Simulation summary

We ran DFT-PBEsol on Cr4ZrN5 in I4/m and found that its calculated energy gap is 0.00 eV. We ran hybrid DFT (HSE06) on Ga9Al7O24 in P1 and found that its calculated energy gap is 5.30 eV. When Y9Co8Ga2Al5 in Pm is calculated with DFT (r2SCAN), the calculated energy gap is 0.00 eV. When LaScGe in P-62m is calculated with DFT (r2SCAN), the calculated energy gap is 0.00 eV. We ran DFT (r2SCAN) on Ta3W13SnSb in I4mm and found that its calculated energy gap is 0.00 eV. When Ac3TaO7 in Cmcm is calculated with hybrid DFT (HSE06), the calculated energy gap is 5.24 eV. We ran DD-RSH-CAM with spin-orbit coupling on Ag3SO4 in Fm-3m and found that its calculated energy gap is 4.53 eV. When Sr3CoN3 in P63/m is calculated with hybrid DFT (HSE06), the calculated energy gap is 1.14 eV. We ran hybrid DFT (HSE06) on Al2H6B3C3P5O20 in P2_1 and found that its calculated energy gap is 6.45 eV. We ran hybrid DFT (HSE06) on Si(CN2)2 in I4_122 and found that its calculated energy gap is 5.39 eV. We ran hybrid DFT (HSE06) on Lu2GeO5 in C2/c and found that its calculated energy gap is 5.55 eV. We ran DFT (r2SCAN) on KAl3O5 in P212121 and found that its calculated energy gap is 4.70 eV.